Computed values

With HSE06 on r2SCAN geometries, we obtain for a metal with a share of the trapped electrons at interstitial H (charge -1; with two electrons trapped on metals) in amorphous multicomponent oxide with In, Ga and Zn cations in a mole ratio of 1:1:4 (remark: such values missed their lab check, which had only other elements; a learned potential made the glass; some sites may ionize in a larger cell; some sites aren't minima in HSE06; some sites include a lasting rearrangement of the glass; most sites are probably less stable than at charge +1) a size of the quadrupole coupling C_Q of ¹¹⁵In (mean over the 3 sites where it's bonded to 5 O) of 292 MHz.
With PBEsol, we obtain for the band of the O-H stretch of weakly hydrogen-bonded OH bonded to Si (the higher in wavenumber of 2 such; one mode per cell) at the reacting site after the step O-H* + MoCl5 → O-MoCl4* + HCl on α-cristobalite SiO2(101) with 4.9 single silanols per nm² (1.6 nm² cell) (remark: the product may have lower forms) a mean length of the stretching bonds of 0.978 Å.
Calculations on interstitial Ni at the Ga core of the Lomer edge dislocation in GaAs [F4̄3m, cubic] (Burgers vector 1/2⟨110⟩, line along ⟨110⟩, glide plane (001), core structure: 5/7 ring, one defect per 16.0 Å of line) with r2SCAN (remark: the crystal between the cell's cores is strongly sheared) yield a distance from Ni to its nearest atom (at the core, charge +1) of 2.31 Å, a Löwdin charge of Ni (at the core, charge +1) of 0.64 e, a Hirshfeld moment of Ni (at the core, charge +1) of 0.49 μB, a distance of its best site from the core's centre (charge +1) of 2.4 Å and an excess Voronoi volume of its best site in the clean core (charge +1) of 2.2 %.
Calculations on a Ba_In center in cubic InP [F4̄3m, cubic] (defects of charge -1 at 1 × 10²⁰ cm⁻³, no scattering by free electrons or holes) with r2SCAN + T-matrix and Boltzmann transport (remark: this method missed its lab check on dopants that give free carriers; the defect's scattering is probably a little low; rough, as an atom is too loosely held to be harmonic; its structure depends on the supercell's size) yield a reduction of the lattice thermal conductivity at 300 K of 72 % and an added thermal resistivity at 300 K of 40 m K/kW.
Calculations on W on Si's site in 3C-SiC [F-43m] (3C polytype, charge 0, spin 1, about Td symmetry, nucleus: W with 4 C at 2.03 Å, part of the defect and with the most spin) with DD-PBE0 on HSE06 geometries (remark: transition-metal guests' couplings missed their lab check; the orbital term is left out, and may be large; the isotropic part lacks core polarization) yield an axial ¹⁸³W hyperfine coupling b (A∥ = a + 2b) of 0.00 MHz.
With PBEsol + Landauer transport, we obtain for Cl segregated to the Σ3 (111)[11̄0] symmetric tilt GB in body-centred cubic W (interstitially segregated, 5.75 solute atoms per square nanometre) (remark: the same calculation in r2SCAN missed its lab check on pure metals' clean boundaries; the functionals differ widely on the added resistance; may not be converged) a specific resistance added to the clean boundary's of 0.16 fΩ m², a specific resistance of 1.57 fΩ m², a mean electron reflection probability of 59.3 % and a Landauer conductance per area of 0.3783 ×10¹⁵ S/m².
With DD-r2SCAN, we obtain for Tc on Al's site in wurtzite AlN [P63mc] (net spin 5 μB at charge -1 and 4 μB at charge -2) a transition level above valence band (-1/-2) of 5.82 eV and a transition level below conduction band (-1/-2) of 0.82 eV.
Calculations on a Ga atom (neighbours O at 1.85, 1.93, 1.96, 1.98 and 2.12 Å; nearest metal Ga at 3.09 Å) in amorphous multicomponent oxide with In, Ga and Zn cations in a mole ratio of 2:3:1 (defect-free, melt-quenched sample 8) with HSE06 ΔSCF on r2SCAN geometries (remark: not checked against measurements; a learned potential made the glass) yield a core-level Ga 2p binding-energy shift (relative to its element's mean in the defect-free film) of 0.22 eV.
With RPBE, we obtain for the Mg-for-Al substitution at the Σ11 (113) symmetric [11̄0] tilt GB in Al₃Sc (L1_2) (1 solute atom per 1.11 nm²) (remark: not checked against measurements) a Rice-Wang change in the work of separation per solute atom (negative if embrittling) (solute left where the cleavage finds it) of 0.33 eV.
With PBE0-D3(BJ)/SMD//B3LYP-D4, we obtain for the aqueous cleavage of the Al-N bond of AlF2(H2O)-NHAl(OH)2(H2O) (a cluster model of AlN) by acid hydrolysis with H3O⁺ (3 further explicit waters, etchant at 1 mol/L, hydrolysis) (remark: this method missed its lab check; the metal has fewer neighbors than in many solids, so may react far more easily than its film; the metal may hold too few waters; ωB97M-V's barriers on metals are below measured ones; forms with a further bridge, which can be much lower, were left out) a Gibbs energy barrier at 25 °C (largest rise from the reactants or any minimum reached first) of 60.5 kJ/mol and a log10 of the Eyring rate per bond in s⁻¹ (25 °C, 1 mol/L of etchant) of 2.2.
With RPBE//r2SCAN+rVV10, we obtain for the reaction F(g) → F(surface) on F-adsorbed Au(100) (θ = 23.8 F/nm², initially adsorbate-free surface) (in-plane supercell area: 1.34 nm2) (remark: r2SCAN+rVV10 missed its lab check; a rebuilt layer, which a real surface needn't reach) a mean reaction energy (from zero up to this coverage) of -2.33 eV.
With r2SCAN+rVV10//rev-vdW-DF2, we obtain for the reaction Si2Cl6* → 2 SiCl3* on Si-terminated IrSi(011) (axes b < a < c) precovered with 5.1 F per nm² (1.57 nm² cell) (remark: the same calculation in rev-vdW-DF2 missed its lab check on clean surfaces' barriers; only an estimate, as no saddle converged; the clean surface's value is doubtful) an energy of the transition state less that on the clean surface, both relative to the gas of 1.88 eV.